Computed values

Task: estimate the DFT (PBEsol) result for Zn8SSe7 (P3m1) (remark: without LO-TO splitting).
Answer: highest Γ-point phonon frequency 319 cm^-1

Task: estimate the DFT (PBEsol) result for Cd4RhCu (I422) (remark: without LO-TO splitting).
Answer: highest Γ-point phonon frequency 222 cm^-1

Q: What does hybrid DFT (HSE06) give for BaMgAsBr (P4/nmm) (+2% biaxial strain in (110), no Poisson relaxation)?
A: The lowest ω_opt(Γ) (< 0 if imaginary) is 28.43 cm^-1.

Task: estimate the r²SCAN+rVV10+SOC result for YInSe2 (R3m).
Answer: calculated band-gap energy 0.7 eV

Task: estimate the HSE12 result for NbRh3 (Pm-3m) (under biaxial strain of +1.5% in the (110) plane) (remark: without LO-TO splitting).
Answer: highest Γ-point phonon frequency 245 cm^-1

Q: What does hybrid DFT (HSE06) give for OsAu5 (Cmmm)?
A: The E_f is 0.5 eV atom⁻¹.

Task: estimate the DFT (r2SCAN) result for CdCN2 (R-3m) (remark: without LO-TO splitting).
Answer: highest Γ-point phonon frequency 2042 cm^-1

Task: estimate the MACE-MPA-0+D3(BJ) (machine-learned potential) result for AgHg2InS4 (I-42m).
Answer: E_f -0.3 eV atom⁻¹

Q: What does DFT (r2SCAN) give for CoPtNiAl3 (P4mm)?
A: The D(E) averaged from about 0.2 eV below to about 0.2 eV above EF is 0.440 states/eV per atom.

Task: estimate the r²SCAN+rVV10 result for HfVS2Te2 (P-6m2).
Answer: volumetric mass density 6.317 g/cc, average nearest-neighbor distance ⟨dNN⟩ 2.635 Å, lattice parameter along the a axis 3.553 Å, unit cell dimension c 13.20 Å and mean V-site bond distance (CN = 6) 2.698 Å

Task: estimate the PET-MAD-S 1.6 (machine-learned potential) result for K2AgAuH6 (I4/mmm).
Answer: c44 20.80 GPa, highest zone-center phonon frequency of the computed cell 1788 cm^-1, ΔH_mix relative to KAuH3 (I4/mmm) and KAgH3 (I4/mmm) -33.63 meV atom⁻¹, Voigt-Reuss-Hill Poisson ratio ν_VRH 0.176, longitudinal acoustic velocity (polycrystalline average) 3.250 km s⁻¹ and transverse wave speed cT in a polycrystalline solid 2.039 km s⁻¹

Task: estimate the PET-OMat-S (machine-learned potential) result for V3Au2 (I4/mmm).
Answer: E_f -0.1 eV atom⁻¹

Q: What does optB88-vdW give for ScGe (Cmcm)?
A: The average volume per atom is 19 Å3/atom.

Q: What does DFT (r2SCAN) give for AlSc2In2N5 (Imm2) (remark: doubtful)?
A: The CBM effective mass is 0.53 m_0.

Q: What does TPSSh give for OsHBr6 (C2/m)?
A: The largest atomic spin magnetic moment is 1.842 Bohr magnetons.

Q: What does DFT (PBEsol) give for BaNiSnGe2 (I4mm)?
A: The K0 is 75 GPa.